DFT (r2SCAN) run on BaSbF5 (011) (Pbcm, orthorhombic), F termination above F, F, F and SbF finished: surface formation energy = 0.40 J/m2
DFT (r2SCAN) run on ZrGe (210) (Pnma, orthorhombic), Ge termination above Zr finished: surface formation energy = 1.21 J/m2
r2SCAN+rVV10 run on SrAgBiSe3 (001) (P2_1/m, monoclinic), Se termination above BiSe finished: surface formation energy = 0.48 J/m2
DFT (r2SCAN) run on CaAgP (10-10) (P-62m, hexagonal), a half layer of CaAgP termination above Ag finished: surface formation energy = 1.04 J/m2